crystal	case	theory	remark	result
the gas-phase addition MoO2I2 + HCHO → Mo(HCOO)(OH)I2	-	ωB97X-D3(BJ)	-	entropy of the singlet transition state for step 1 of 2 relative to the separated reactants at 298 K and 1 bar -164.8 J/(mol K); zero-point vibrational energy (ZPVE) of the transition state relative to the separated reactants for singlet step 1 of 2 8.1 kJ mol⁻¹
metathesis reaction Rh(CH₂CHCH₂)(CO)₂ + Al(CH₃)₃ → Rh(CH₃)(CO)₂ + Al(CH₂CHCH₂)(CH₃)₂ in the gas phase	-	ωB97X-D3(BJ)	-	entropy of the singlet transition state for step 1 of 2 relative to the separated reactants at 298 K and 1 bar -208.5 J/(mol K); zero-point vibrational energy (ZPVE) of the transition state relative to the separated reactants for singlet step 1 of 2 7.9 kJ mol⁻¹
the gas-phase silylation RhCl(PF3)2 + Si2H6 → Rh(SiH3)(PF3)2 + SiH3Cl	-	ωB97X-D3(BJ)	-	entropy of the singlet transition state for step 2 of 2 relative to the separated reactants at 298 K and 1 bar -176.9 J/(mol K); zero-point vibrational energy (ZPVE) of the transition state relative to the separated reactants for singlet step 2 of 2 5.3 kJ mol⁻¹
the gas-phase protolysis IrF6 + HI → IrF5I + HF	-	ωB97X-D3(BJ)	-	transition-state entropy at 298 K and 1 bar (relative to the separated reactants, quartet path, step 2 of 2) -103.7 J/(mol K); zero-point contribution to the transition-state enthalpy (relative to the separated reactants, quartet path, step 2 of 2) 9.7 kJ/mol
gas-phase oxidative addition Ir(MeCp) + CH4 → IrH(MeCp)(CH3)	-	ωB97X-D3(BJ)	-	entropy of the singlet transition state for step 2 of 2 relative to the separated reactants at 298 K and 1 bar -146.1 J/(mol K); zero-point vibrational energy (ZPVE) of the transition state relative to the separated reactants for singlet step 2 of 2 -0.8 kJ mol⁻¹
the gas-phase reaction WCl5 + Si(NH2)4 → W(NHSi(NH2)3)Cl4 + HCl	second reactant: a molecular model of an amino group; surface modeled: silicon nitride	ωB97X-D3(BJ) (ωB97X-V for some structures)	another of the model's groups binds in the highest saddle, which may lie too low	transition-state entropy at 298 K and 1 bar (relative to the separated reactants, doublet path, step 1 of 2) -188.2 J/(mol K); zero-point contribution to the transition-state enthalpy (relative to the separated reactants, doublet path, step 1 of 2) 9.1 kJ/mol
the gas-phase silylation RuCp2 + SiH4 → Ru(SiH3)Cp + CpH	-	ωB97X-D3(BJ)	-	entropy of the singlet transition state for step 1 of 2 relative to the separated reactants at 298 K and 1 bar -122.9 J/(mol K); zero-point vibrational energy (ZPVE) of the transition state relative to the separated reactants for singlet step 1 of 2 4.1 kJ mol⁻¹
gas-phase oxidative addition Ru(cod)(CO)2 + H2 → RuH2(cod)(CO)2	cod: 1,5-cyclooctadiene	ωB97X-D3(BJ)	-	entropy of the singlet transition state for step 2 of 2 relative to the separated reactants at 298 K and 1 bar -131.5 J/(mol K); zero-point vibrational energy (ZPVE) of the transition state relative to the separated reactants for singlet step 2 of 2 13.9 kJ mol⁻¹
gas-phase ligand exchange Cu(iPr-amd) + AlCl3 → CuCl + Al(iPr-amd)Cl2	iPr-amd: N,N'-diisopropylacetamidinate	ωB97X-D3(BJ)	-	entropy of the singlet transition state for step 2 of 2 relative to the separated reactants at 298 K and 1 bar -207.8 J/(mol K); zero-point vibrational energy (ZPVE) of the transition state relative to the separated reactants for singlet step 2 of 2 6.5 kJ mol⁻¹
the gas-phase ligand exchange Rh(CH2CHCHCH2)Cp + AlH3 → RhH(CH2CHCHCH2) + AlH2Cp	-	ωB97X-D3(BJ)	-	entropy of the singlet transition state for step 1 of 2 relative to the separated reactants at 298 K and 1 bar -154.3 J/(mol K); zero-point vibrational energy (ZPVE) of the transition state relative to the separated reactants for singlet step 1 of 2 5.9 kJ mol⁻¹
the gas-phase ligand exchange Pt(MeCp)(CH3)3 + AlCl3 → Pt(CH3)3Cl + Al(MeCp)Cl2	-	ωB97X-D3(BJ)	-	entropy of the singlet transition state for step 1 of 2 relative to the separated reactants at 298 K and 1 bar -199.7 J/(mol K); zero-point vibrational energy (ZPVE) of the transition state relative to the separated reactants for singlet step 1 of 2 4.6 kJ mol⁻¹
gas-phase reaction Ru(C2H5)Cp(CO)2 + HOSiH2OSiH2OH → Ru(OSiH2OSiH2OH)Cp(CO)2 + C2H6	second reactant: a molecular model of a pair of neighbouring silanols; surface modeled: silica	ωB97X-D3(BJ)	-	entropy of the singlet transition state for step 1 of 2 relative to the separated reactants at 298 K and 1 bar -197.6 J/(mol K); zero-point vibrational energy (ZPVE) of the transition state relative to the separated reactants for singlet step 1 of 2 -8.2 kJ mol⁻¹
the gas-phase reaction Hf(N(CH3)2)3Cp + SiH(NH2)3 → HfH(N(CH3)2)2Cp + Si(NH2)3(N(CH3)2)	second reactant: a molecular model of a hydride on nitride; surface modeled: silicon nitride	ωB97X-D3(BJ)	-	entropy of the singlet transition state for step 1 of 2 relative to the separated reactants at 298 K and 1 bar -218.6 J/(mol K); zero-point vibrational energy (ZPVE) of the transition state relative to the separated reactants for singlet step 1 of 2 9.1 kJ mol⁻¹
metathesis reaction TiF₄ + BCl₃ → TiClF₃ + BCl₂F in the gas phase	-	ωB97X-D3(BJ)	-	transition-state entropy at 298 K and 1 bar (relative to the separated reactants, singlet path) -145.7 J/(mol K); zero-point contribution to the transition-state enthalpy (relative to the separated reactants, singlet path) 1.4 kJ/mol
gas-phase ligand exchange Ru(EtCp)2 + AlCl3 → Ru(EtCp)Cl + Al(EtCp)Cl2	-	ωB97X-D3(BJ)	-	entropy of the singlet transition state for step 1 of 2 relative to the separated reactants at 298 K and 1 bar -179.5 J/(mol K); zero-point vibrational energy (ZPVE) of the transition state relative to the separated reactants for singlet step 1 of 2 0.3 kJ mol⁻¹
gas-phase protolysis CoCp2 + HI → CoCpI + CpH	-	ωB97X-D3(BJ)	-	transition-state entropy at 298 K and 1 bar (relative to the separated reactants, doublet path, step 2 of 2) -151.2 J/(mol K); zero-point contribution to the transition-state enthalpy (relative to the separated reactants, doublet path, step 2 of 2) 21.7 kJ/mol